DFT results

[DFT-HSE06] monoclinic HfO2 [P21/c], Si on Hf's site next to W on Hf's site, charge +1, spin 1/2, about C1 symmetry, nucleus: Hf with 7 O at 2.04 to 2.25 Å, 3.42 Å from the atom with the most spin (remark: hardly checked against measurements for such a metal; the isotropic part lacks core polarization): smallest-magnitude principal value of the ¹⁷⁷Hf hyperfine tensor = 13.0 MHz, hafnium-177 hyperfine interaction tensor eigenvalue with the middle absolute value = 13.5 MHz, largest-magnitude principal value of the ¹⁷⁷Hf hyperfine tensor = 14.6 MHz